Relaxed structures from a DFT study of H2O2 adsorbed on bare bixbyite In2O3(111)

They can include metastable forms and reference structures, such as a clean host or a free molecule. Learned potentials proposed many of the starting structures, and made any amorphous part.

A slab (H2In48O74), relaxed in r2SCAN+rVV10 with the first 40 atoms held:
124
Lattice="14.3236 0 0 -7.1618 12.4046 0 0 0 25" pbc="T T F"
O -0.072 6.263 5
O 1.769 9.211 5
O -1.705 9.331 5
O 3.417 6.011 5.369
O -3.668 6.436 5.37
O 0.243 12.359 5.369
O 10.505 0.03 5.508
O 8.788 2.981 5.468
O 1.933 3.287 5.507
O 5.347 3.3 5.468
O 7.343 6.12 5.468
O 9.039 9.083 5.508
In -0.003 8.268 5.784
In 6.966 1.944 5.857
In 9.152 5.06 5.857
In 5.36 5.396 5.857
In -1.804 5.543 5.966
In 3.259 8.071 5.965
In -1.462 11.191 5.966
In 10.611 2.016 6.104
In 3.6 2.203 6.105
In 1.517 5.307 6.093
In 7.268 8.181 6.105
In -3.327 8.433 6.094
In 1.802 11.065 6.093
In 0.326 2.225 6.333
In -5.4 11.005 6.333
In 5.066 11.575 6.333
O 1.904 0.682 6.372
O 12.775 1.308 6.37
O 6.798 10.41 6.373
O 5.116 0.781 6.595
O 11.085 4.04 6.595
O 5.277 7.579 6.595
O -0.346 4.232 6.854
O 3.665 9.989 6.854
O -3.326 10.585 6.854
O 1.596 7.308 7.069
O -1.633 7.364 7.07
O 0.03 10.133 7.069
O 7.22 2.196 7.957
O 5.446 5.047 7.954
O 8.804 5.145 7.955
O 10.519 1.811 8.233
O 3.47 2.386 8.233
O 7.487 8.203 8.234
O 1.927 4.867 8.37
O -3.914 8.295 8.359
O 1.978 11.639 8.373
O 0.308 1.988 8.467
O -5.597 11.138 8.468
O 5.287 11.675 8.472
In 2.043 0.825 8.818
In 5.351 1.291 8.751
In 12.582 1.357 8.829
In 10.531 3.986 8.756
In 5.598 7.124 8.752
In 6.858 10.216 8.847
In -0.005 4.136 8.974
In 7.155 4.129 8.969
In -3.582 10.33 8.973
In 3.58 10.334 8.978
In 1.733 6.91 9.119
In -2.051 7.446 9.12
In 0.3 10.452 9.122
In 8.719 1.141 9.192
In 3.788 4.282 9.19
In 8.97 6.968 9.172
O -0.314 6.281 9.482
O 1.875 8.995 9.486
O -1.574 9.535 9.499
O -1.933 3.394 9.579
O 5.188 9.031 9.589
O -3.253 12.379 9.566
O 6.831 0.066 9.71
O 10.857 5.877 9.706
O 3.798 6.459 9.711
O 5.509 3.111 9.985
O 8.866 3.215 9.987
O 7.082 6.057 9.974
O 1.625 0.898 10.872
O 12.726 0.955 10.88
O 7.153 10.533 10.906
O 0.337 4.036 11.096
O -3.85 10.1 11.089
O 3.497 10.679 11.101
O 3.231 4.228 11.345
O 9.178 7.463 11.289
O 9.048 0.687 11.351
In -0.339 6.045 11.617
O 1.538 6.959 11.58
O -1.921 7.587 11.573
In 2.085 9.098 11.622
In -1.786 9.668 11.648
O 0.352 10.259 11.591
In 7.06 0.086 11.84
In 10.711 6.083 11.843
In 3.701 6.251 11.841
In -3.821 12.261 11.805
In -1.525 2.962 11.854
In 5.362 9.596 11.862
In 11.065 0.191 11.985
In 1.796 2.728 11.977
In 8.646 9.437 11.99
In 8.964 2.874 12.088
In 5.169 3.208 12.086
In 7.346 6.312 12.068
In 0.002 0 12.158
O -1.948 4.981 12.432
O 3.81 8.235 12.445
O -1.884 11.611 12.422
O 6.98 2.15 12.475
O 8.971 4.971 12.481
O 5.524 5.284 12.48
O 3.66 1.838 12.571
O 10.904 2.251 12.583
O 6.908 8.294 12.594
O 0.068 2.002 12.945
O -5.426 11.374 12.973
O 5.401 11.455 12.952
O -4.719 8.761 14.035
H -4.543 10.659 14.054
O -3.977 9.926 14.5
H 8.909 8.669 14.705

A slab (H2In48O74), relaxed in r2SCAN+rVV10 with the first 40 atoms held:
124
Lattice="14.3236 0 0 -7.1618 12.4046 0 0 0 25" pbc="T T F"
O -0.072 6.263 5
O 1.769 9.211 5
O -1.705 9.331 5
O 3.417 6.011 5.369
O -3.668 6.436 5.37
O 0.243 12.359 5.369
O 10.505 0.03 5.508
O 8.788 2.981 5.468
O 1.933 3.287 5.507
O 5.347 3.3 5.468
O 7.343 6.12 5.468
O 9.039 9.083 5.508
In -0.003 8.268 5.784
In 6.966 1.944 5.857
In 9.152 5.06 5.857
In 5.36 5.396 5.857
In -1.804 5.543 5.966
In 3.259 8.071 5.965
In -1.462 11.191 5.966
In 10.611 2.016 6.104
In 3.6 2.203 6.105
In 1.517 5.307 6.093
In 7.268 8.181 6.105
In -3.327 8.433 6.094
In 1.802 11.065 6.093
In 0.326 2.225 6.333
In -5.4 11.005 6.333
In 5.066 11.575 6.333
O 1.904 0.682 6.372
O 12.775 1.308 6.37
O 6.798 10.41 6.373
O 5.116 0.781 6.595
O 11.085 4.04 6.595
O 5.277 7.579 6.595
O -0.346 4.232 6.854
O 3.665 9.989 6.854
O -3.326 10.585 6.854
O 1.596 7.308 7.069
O -1.633 7.364 7.07
O 0.03 10.133 7.069
O 7.221 2.196 7.957
O 5.446 5.047 7.954
O 8.804 5.145 7.955
O 10.52 1.811 8.233
O 3.47 2.386 8.233
O 7.487 8.203 8.234
O 1.927 4.867 8.37
O -3.914 8.295 8.358
O 1.978 11.639 8.374
O 0.308 1.989 8.467
O -5.597 11.139 8.468
O 5.287 11.675 8.472
In 2.043 0.825 8.817
In 5.352 1.292 8.75
In 12.583 1.357 8.83
In 10.531 3.986 8.756
In 5.598 7.125 8.752
In 6.859 10.217 8.847
In -0.005 4.136 8.974
In 7.155 4.129 8.969
In -3.581 10.33 8.972
In 3.58 10.334 8.978
In 1.734 6.91 9.119
In -2.051 7.446 9.121
In 0.3 10.452 9.123
In 8.72 1.141 9.192
In 3.789 4.282 9.19
In 8.97 6.967 9.171
O -0.314 6.281 9.482
O 1.875 8.995 9.486
O -1.574 9.535 9.5
O -1.933 3.394 9.579
O 5.188 9.032 9.59
O -3.253 12.379 9.565
O 6.832 0.067 9.71
O 10.857 5.877 9.706
O 3.798 6.459 9.711
O 5.51 3.112 9.985
O 8.866 3.216 9.987
O 7.082 6.057 9.974
O 1.625 0.898 10.872
O 12.727 0.954 10.88
O 7.154 10.533 10.907
O 0.338 4.036 11.096
O -3.851 10.101 11.087
O 3.498 10.679 11.102
O 3.231 4.229 11.345
O 9.178 7.462 11.287
O 9.049 0.687 11.351
In -0.339 6.045 11.617
O 1.538 6.959 11.581
O -1.921 7.587 11.572
In 2.085 9.099 11.622
O 0.351 10.259 11.592
In -1.788 9.668 11.651
In 7.061 0.086 11.839
In 10.712 6.085 11.843
In 3.702 6.252 11.841
In -3.82 12.262 11.802
In -1.524 2.962 11.854
In 5.362 9.596 11.862
In 11.067 0.191 11.985
In 1.797 2.728 11.976
In 8.647 9.436 11.988
In 8.965 2.874 12.088
In 5.17 3.208 12.086
In 7.347 6.312 12.068
In -7.157 12.403 12.16
O -1.948 4.981 12.432
O 3.81 8.235 12.445
O -1.884 11.613 12.42
O 6.981 2.151 12.475
O 8.972 4.971 12.481
O 5.525 5.284 12.48
O 3.661 1.839 12.57
O 10.905 2.251 12.583
O 6.91 8.294 12.594
O 0.07 2.001 12.945
O -5.421 11.37 12.975
O 5.403 11.456 12.953
O -4.673 8.754 14.014
H -4.503 10.653 14.023
O -3.916 9.921 14.447
H 8.982 8.663 14.711

A slab (H2In48O74), relaxed in r2SCAN+rVV10 with the first 40 atoms held:
124
Lattice="14.3236 0 0 -7.1618 12.4046 0 0 0 25" pbc="T T F"
O -0.072 6.263 5
O 1.769 9.211 5
O -1.705 9.331 5
O 3.417 6.011 5.369
O -3.668 6.436 5.37
O 0.243 12.359 5.369
O 10.505 0.03 5.508
O 8.788 2.981 5.468
O 1.933 3.287 5.507
O 5.347 3.3 5.468
O 7.343 6.12 5.468
O 9.039 9.083 5.508
In -0.003 8.268 5.784
In 6.966 1.944 5.857
In 9.152 5.06 5.857
In 5.36 5.396 5.857
In -1.804 5.543 5.966
In 3.259 8.071 5.965
In -1.462 11.191 5.966
In 10.611 2.016 6.104
In 3.6 2.203 6.105
In 1.517 5.307 6.093
In 7.268 8.181 6.105
In -3.327 8.433 6.094
In 1.802 11.065 6.093
In 0.326 2.225 6.333
In -5.4 11.005 6.333
In 5.066 11.575 6.333
O 1.904 0.682 6.372
O 12.775 1.308 6.37
O 6.798 10.41 6.373
O 5.116 0.781 6.595
O 11.085 4.04 6.595
O 5.277 7.579 6.595
O -0.346 4.232 6.854
O 3.665 9.989 6.854
O -3.326 10.585 6.854
O 1.596 7.308 7.069
O -1.633 7.364 7.07
O 0.03 10.133 7.069
O 7.216 2.201 7.958
O 5.452 5.051 7.958
O 8.806 5.156 7.957
O 10.517 1.817 8.233
O 3.468 2.385 8.234
O 7.49 8.2 8.233
O 1.928 4.865 8.37
O -3.914 8.296 8.369
O 1.98 11.643 8.369
O 0.301 1.984 8.471
O -5.596 11.138 8.466
O 5.281 11.678 8.47
In 2.043 0.824 8.829
In 5.347 1.289 8.757
In 12.575 1.354 8.843
In 10.528 3.99 8.752
In 5.602 7.122 8.754
In 6.852 10.214 8.824
In -0.004 4.132 8.974
In 7.158 4.137 8.972
In -3.582 10.336 8.974
In 3.578 10.333 8.974
In 1.737 6.908 9.118
In -2.049 7.444 9.119
In 0.308 10.457 9.119
In 8.713 1.147 9.183
In 3.789 4.279 9.193
In 8.972 6.978 9.192
O -0.313 6.278 9.482
O 1.877 8.992 9.484
O -1.567 9.533 9.48
O -1.937 3.397 9.587
O 5.181 9.026 9.576
O -3.255 12.377 9.579
O 6.828 0.065 9.713
O 10.851 5.882 9.712
O 3.8 6.452 9.714
O 5.51 3.117 9.986
O 8.867 3.23 9.984
O 7.101 6.071 9.988
O 1.62 0.901 10.877
O 12.683 0.955 10.902
O 7.132 10.535 10.872
O 0.34 4.034 11.095
O -3.836 10.085 11.093
O 3.499 10.671 11.095
O 9.042 0.72 11.323
O 9.206 7.486 11.349
O 3.23 4.224 11.353
In -0.33 6.044 11.617
O 1.544 6.959 11.581
O -1.906 7.587 11.577
In 2.092 9.096 11.622
In -1.761 9.67 11.615
O 0.366 10.268 11.57
In 7.065 0.085 11.848
In 10.721 6.066 11.842
In 3.707 6.248 11.844
In 5.366 9.592 11.848
In -1.523 2.962 11.85
In -3.837 12.238 11.854
In 11.017 0.169 11.994
In 1.794 2.721 11.983
In 8.625 9.479 11.981
In 8.938 2.88 12.082
In 5.16 3.205 12.089
In 7.354 6.32 12.09
In 7.16 12.396 12.158
O -1.937 4.98 12.44
O 3.819 8.233 12.44
O -1.877 11.593 12.434
O 6.967 2.148 12.469
O 8.973 4.97 12.481
O 5.53 5.284 12.475
O 3.656 1.83 12.577
O 10.895 2.292 12.626
O 6.923 8.308 12.58
O 0.057 1.998 12.945
O -5.457 11.339 12.944
O 5.425 11.429 12.963
H 10.63 1.734 14.178
O 3.222 12.253 14.216
H 4.133 11.927 14.401
O 10.315 1.124 14.911

A slab (H2In48O74), relaxed in r2SCAN+rVV10 with the first 40 atoms held:
124
Lattice="14.3236 0 0 -7.1618 12.4046 0 0 0 25" pbc="T T F"
O -0.072 6.263 5
O 1.769 9.211 5
O -1.705 9.331 5
O 3.417 6.011 5.369
O -3.668 6.436 5.37
O 0.243 12.359 5.369
O 10.505 0.03 5.508
O 8.788 2.981 5.468
O 1.933 3.287 5.507
O 5.347 3.3 5.468
O 7.343 6.12 5.468
O 9.039 9.083 5.508
In -0.003 8.268 5.784
In 6.966 1.944 5.857
In 9.152 5.06 5.857
In 5.36 5.396 5.857
In -1.804 5.543 5.966
In 3.259 8.071 5.965
In -1.462 11.191 5.966
In 10.611 2.016 6.104
In 3.6 2.203 6.105
In 1.517 5.307 6.093
In 7.268 8.181 6.105
In -3.327 8.433 6.094
In 1.802 11.065 6.093
In 0.326 2.225 6.333
In -5.4 11.005 6.333
In 5.066 11.575 6.333
O 1.904 0.682 6.372
O 12.775 1.308 6.37
O 6.798 10.41 6.373
O 5.116 0.781 6.595
O 11.085 4.04 6.595
O 5.277 7.579 6.595
O -0.346 4.232 6.854
O 3.665 9.989 6.854
O -3.326 10.585 6.854
O 1.596 7.308 7.069
O -1.633 7.364 7.07
O 0.03 10.133 7.069
O 8.8 5.163 7.948
O 7.221 2.168 7.974
O 5.459 5.047 7.956
O 10.519 1.818 8.232
O 3.478 2.377 8.234
O 7.495 8.207 8.232
O 1.974 11.656 8.348
O 1.927 4.87 8.363
O -3.892 8.308 8.38
O 0.301 1.977 8.47
O -5.594 11.134 8.468
O 5.271 11.677 8.469
In 10.535 3.993 8.748
In 2.046 0.823 8.823
In 5.367 1.273 8.779
In 5.607 7.126 8.752
In 6.845 10.22 8.826
In 12.571 1.35 8.864
In 0 4.124 8.977
In 7.165 4.137 8.976
In -3.575 10.338 8.978
In 3.562 10.34 8.986
In 1.727 6.92 9.129
In -2.038 7.442 9.129
In 0.286 10.509 9.061
In 8.731 1.157 9.21
In 3.79 4.277 9.171
In 8.976 6.982 9.188
O -0.311 6.272 9.482
O -1.519 9.547 9.546
O -1.934 3.396 9.587
O 1.773 9.038 9.567
O 5.17 9.03 9.572
O -3.245 12.37 9.565
O 10.847 5.883 9.696
O 3.798 6.465 9.69
O 6.856 0.037 9.825
O 5.519 3.108 9.979
O 8.878 3.266 9.983
O 7.099 6.076 9.988
O 1.637 0.894 10.872
O 12.675 0.94 10.915
O 7.122 10.542 10.874
O 0.349 4.019 11.093
O -3.844 10.09 11.097
O 3.463 10.658 11.092
O 9.06 0.774 11.294
O 3.249 4.21 11.328
O 9.204 7.504 11.33
O 1.594 6.892 11.54
O -1.941 7.548 11.533
In -0.314 6.029 11.617
In 2.161 9.027 11.686
In -1.82 9.628 11.662
In 10.734 6.073 11.829
In 3.73 6.228 11.821
In -3.821 12.243 11.848
In -1.528 2.943 11.873
In 5.365 9.609 11.858
In 7.081 0.288 12.014
In 1.806 2.712 11.974
In 8.617 9.489 11.983
In 10.985 0.168 12.072
In 9.016 2.933 12.088
In 5.16 3.247 12.079
In 7.367 6.342 12.088
In 7.142 12.4 12.162
O 0.277 9.669 12.258
O -1.924 4.972 12.437
O -1.831 11.597 12.355
O 7.005 2.322 12.508
O 9 5.015 12.498
O 5.543 5.309 12.473
O 3.885 8.192 12.465
O 3.686 1.831 12.569
O 10.911 2.263 12.641
O 6.93 8.325 12.594
O 0.078 1.994 12.949
O -5.455 11.351 12.938
H 0.395 10.367 12.983
O 5.383 11.441 12.964
O 2.271 11.462 13.606
O 0.82 11.695 13.723
H 2.529 11.487 14.539

A slab (H2In48O74), relaxed in r2SCAN+rVV10 with the first 40 atoms held:
124
Lattice="14.3236 0 0 -7.1618 12.4046 0 0 0 25" pbc="T T F"
O -0.072 6.263 5
O 1.769 9.211 5
O -1.705 9.331 5
O 3.417 6.011 5.369
O -3.668 6.436 5.37
O 0.243 12.359 5.369
O 10.505 0.03 5.508
O 8.788 2.981 5.468
O 1.933 3.287 5.507
O 5.347 3.3 5.468
O 7.343 6.12 5.468
O 9.039 9.083 5.508
In -0.003 8.268 5.784
In 6.966 1.944 5.857
In 9.152 5.06 5.857
In 5.36 5.396 5.857
In -1.804 5.543 5.966
In 3.259 8.071 5.965
In -1.462 11.191 5.966
In 10.611 2.016 6.104
In 3.6 2.203 6.105
In 1.517 5.307 6.093
In 7.268 8.181 6.105
In -3.327 8.433 6.094
In 1.802 11.065 6.093
In 0.326 2.225 6.333
In -5.4 11.005 6.333
In 5.066 11.575 6.333
O 1.904 0.682 6.372
O 12.775 1.308 6.37
O 6.798 10.41 6.373
O 5.116 0.781 6.595
O 11.085 4.04 6.595
O 5.277 7.579 6.595
O -0.346 4.232 6.854
O 3.665 9.989 6.854
O -3.326 10.585 6.854
O 1.596 7.308 7.069
O -1.633 7.364 7.07
O 0.03 10.133 7.069
O 7.244 2.186 7.944
O 5.485 5.051 7.945
O 8.809 5.158 7.955
O 10.525 1.812 8.231
O 3.476 2.376 8.228
O 7.486 8.198 8.233
O 1.926 4.865 8.345
O -3.911 8.3 8.383
O 1.981 11.65 8.358
O 0.305 1.987 8.47
O -5.6 11.168 8.481
O 5.284 11.685 8.475
In 10.517 3.998 8.738
In 5.353 1.282 8.751
In 12.582 1.362 8.799
In 5.583 7.121 8.778
In 6.852 10.207 8.802
In 2.038 0.858 8.889
In 0.012 4.137 8.976
In 7.178 4.126 8.967
In -3.588 10.344 8.985
In 3.575 10.336 8.967
In 3.825 4.297 9.117
In 1.741 6.907 9.13
In -2.039 7.428 9.128
In 0.305 10.451 9.113
In 8.718 1.14 9.181
In 8.967 6.983 9.197
O 1.881 9.021 9.448
O -1.95 3.402 9.547
O -0.336 6.233 9.513
O -1.575 9.528 9.489
O 5.183 9.041 9.574
O -3.277 12.399 9.624
O 6.825 0.052 9.709
O 10.839 5.881 9.721
O 3.803 6.45 9.728
O 5.586 3.074 9.959
O 8.886 3.212 9.985
O 7.108 6.066 9.987
O 12.764 1.001 10.887
O 7.139 10.505 10.854
O 1.593 1.025 10.97
O 0.277 3.939 11.119
O 3.337 4.135 11.148
O -3.842 10.1 11.111
O 3.508 10.677 11.095
O 9.057 0.683 11.337
O 1.531 6.989 11.403
O 9.19 7.488 11.359
O -1.897 7.575 11.618
In 2.097 9.082 11.588
In -1.767 9.661 11.624
O 0.364 10.259 11.581
In -1.63 3.015 11.734
In -0.3 6.014 11.694
In 7.063 0.068 11.837
In 10.704 6.083 11.847
In 5.336 9.555 11.847
In 3.549 6.134 11.942
In -3.835 12.284 11.884
In 11.068 0.183 11.965
In 5.195 3.198 12.049
In 8.628 9.47 11.986
In 7.17 12.345 12.038
In 1.887 2.907 12.07
In 8.948 2.87 12.083
In 7.305 6.307 12.091
O 3.79 8.189 12.425
O -1.883 11.593 12.444
O 6.989 2.122 12.485
O -1.981 4.968 12.457
O 8.953 4.965 12.475
O 5.496 5.265 12.483
O 3.674 1.86 12.646
O 10.901 2.24 12.584
O 6.916 8.313 12.59
O -5.478 11.362 12.935
O 5.421 11.466 12.913
O 0.013 2.011 13.083
O 2.133 4.821 13.361
O 0.884 5.528 13.688
H -0.106 1.937 14.036
H 0.489 4.948 14.352
